DFT results

Crystal & Case & Functional & Remark & Result \\
\hline
tungsten at a Σ = 19 (331)[1$\bar{1}$0] symmetrical tilt boundary in an fcc copper bicrystal & one solute atom per 1.11 nm² & r²SCAN & this method missed its lab check & ΔE$_{seg}$ for the most stable segregation site, bulk Cu substitutional reference (negative = attractive) -0.38 eV \\
Cr at the coincidence interface of Cu(111) with N-terminated TiN(111) & substituting for Cu 0.3 Å from the interface plane, one solute atom per 0.66 nm², matched at 4:3 surface cells, rotated by 30°, TiN strained by -2.4% and -2.4% & r²SCAN & not checked against measurements; an idealized interface, with no sites tried inside the TiN; the two sides sheared, so it depends on the coverage & energy of the segregated solute minus that of the solute on a substitutional site in bulk Cu -1.14 eV \\
Re at the coincidence interface of Cu(111) with bcc Ta(110) & one solute atom per 0.78 nm², matched at 14:10 surface cells, rotated by 10.2°, Ta strained by 3.1% and -2.7% & r²SCAN & not checked against measurements; an idealized interface, with no sites tried inside the Ta & ΔE$_{seg}$ for the most stable segregation site, bulk Cu substitutional reference (negative = attractive) -1.48 eV \\
Ni at the Cu(111)/C-terminated 3C-SiC($\bar{1}$$\bar{1}$$\bar{1}$) coincidence interface & one solute atom per 0.72 nm², matched at 13:9 surface cells, rotated by 13.9°, SiC strained by -1.4% and -1.4% & RPBE & not checked against measurements; an idealized interface, with no sites tried inside the SiC & ΔE$_{seg}$ for the most stable segregation site, bulk Cu substitutional reference (negative = attractive) -0.02 eV \\
interfacial Ta in the Cu(111)/SiO$_{2}$(0001) coincidence interface (crystalline SiO$_{2}$, α-quartz structure, O-terminated) & substituting on the most open Cu site, one solute atom per 0.66 nm², matched at 4:1 surface cells, rotated by 0°, SiO2 strained by 2.8% and 2.8% & r²SCAN & not checked against measurements; an idealized interface, with no sites tried inside the SiO2; may depend strongly on the coverage; the solute relaxes over 1 Å off that site & energy of the segregated solute minus that of the solute on a substitutional site in bulk Cu -2.93 eV \\
Cr at the Cu(111)/Ru(0001) coincidence interface & one solute atom per 0.72 nm², matched at 13:12 surface cells, rotated by 16.1°, Ru strained by -2.7% and -2.7% & r²SCAN & not checked against measurements; an idealized interface, with no sites tried inside the Ru & ΔE$_{seg}$ for the most stable segregation site, bulk Cu substitutional reference (negative = attractive) -0.30 eV \\